Crystal  Space group  System  Method  Surface energy [J/m2]
Ca4N2ClI(11-20) surface  R-3m  film 3.7 angstroms in thickness  hybrid DFT (HSE06)  0.52